Calculated properties

DFT-r2SCAN gives H interstitial in amorphous In-Ga-Zn-O (In:Ga:Zn = 2:1:2) (charge -1, with H bonded to Zn at 1.65 Å, Ga at 2.03 Å, Zn at 2.05 Å, and 2.44 Å from the nearest O) (remark: a learned potential made the glass; this method's wavenumbers just missed their lab check) a frequency of the highest harmonic H mode of 1432 1/cm and a net Bader charge of H of -0.46 e. DFT-r2SCAN gives interstitial H in a-InGaZnO4 at a reduced density of 5.53 g/cm³ (charge state -1, H–In bonds 1.91 and 2.02 Å, H–Zn bond 2.18 Å, shortest H–O distance 2.42 Å) (remark: a learned potential made the glass; this method's wavenumbers just missed their lab check) a frequency of the highest harmonic H mode of 1341 1/cm and a net Bader charge of H of -0.48 e. DFT-r2SCAN gives an O vacancy holding one H in amorphous In-Ga oxide (In:Ga = 1:2) (q = -1, d(H–Ga) = 1.63 Å, 1.84 Å, d_min(H···O) = 2.43 Å) (remark: a learned potential made the glass; this method's wavenumbers just missed their lab check) a frequency of the highest harmonic H mode of 1734 1/cm and a net Bader charge of H of -0.49 e. DFT-r2SCAN predicts that V_O containing one H in amorphous In_3Sn_1Zn_2O_x (q = +1, d(H–Sn) = 1.89 Å, 2.19 Å, d_min(H···O) = 2.55 Å) (remark: a learned potential made the glass; this method's wavenumbers just missed their lab check) has a frequency of the highest harmonic H mode of 1319 1/cm and a net Bader charge of H of -0.47 e. DFT-r2SCAN gives H_i in a-In-Si-O (In:Si = 5:1) (q = -1, d(H–In) = 1.79 Å, 2.35 Å, d_min(H···O) = 2.50 Å) (remark: a learned potential made the glass; this method's wavenumbers just missed their lab check) a frequency of the highest harmonic H mode of 1555 1/cm and a net Bader charge of H of -0.41 e. DFT-r2SCAN gives H_i in a-In-Ga-O (In:Ga = 1:1) (charge state -1, H bonded to Ga (1.67 Å) and In (1.84 Å), closest O 2.38 Å away from H) (remark: a learned potential made the glass; this method's wavenumbers just missed their lab check) a frequency of the highest harmonic H mode of 1828 1/cm and a net Bader charge of H of -0.47 e. DFT-r2SCAN predicts that H_i in a-Ga-Zn-O (Ga:Zn = 2:1) (q = -1, d(H–Ga) = 1.58 Å, 1.86 Å, d_min(H···O) = 2.42 Å) (remark: a learned potential made the glass; this method's wavenumbers just missed their lab check) has a frequency of the highest harmonic H mode of 1910 1/cm and a net Bader charge of H of -0.46 e. DFT-r2SCAN predicts that an O vacancy holding one H in amorphous In-Ga oxide (In:Ga = 2:1) (charge +1, with H bonded to Ga at 1.58 Å, In at 2.44 Å, and 2.70 Å from the nearest O) (remark: a learned potential made the glass; this method's wavenumbers just missed their lab check) has a frequency of the highest harmonic H mode of 1752 1/cm and a net Bader charge of H of -0.43 e. DFT-r2SCAN predicts that the H_O defect, a single H in place of O, in a-In2O3 (q = -1, H–In = 1.87 Å, nearest O at 2.53 Å from H) (remark: a learned potential made the glass; this method's wavenumbers just missed their lab check) has a frequency of the highest harmonic H mode of 1302 1/cm and a net Bader charge of H of -0.49 e. DFT-r2SCAN gives V_O containing one H in amorphous In_1Ga_3Zn_6O_x (charge state +1, H bonded to Ga (1.62 Å) and Zn (1.77 Å), closest O 2.66 Å away from H) (remark: a learned potential made the glass; this method's wavenumbers just missed their lab check) a frequency of the highest harmonic H mode of 1748 1/cm and a net Bader charge of H of -0.45 e. DFT-r2SCAN predicts that H_i in a-Ga-Zn-O (Ga:Zn = 1:2) (charge state -1, H bonded to Zn (1.66 Å) and Ga (1.72 Å), closest O 2.53 Å away from H) (remark: a learned potential made the glass; this method's wavenumbers just missed their lab check) has a frequency of the highest harmonic H mode of 1699 1/cm and a net Bader charge of H of -0.47 e. DFT-r2SCAN gives H_i in a-Ga-Zn-O (Ga:Zn = 1:5) (q = -1, H–Zn = 1.57 Å, nearest O at 2.84 Å from H) (remark: a learned potential made the glass; this method's wavenumbers just missed their lab check) a frequency of the highest harmonic H mode of 1721 1/cm and a net Bader charge of H of -0.39 e.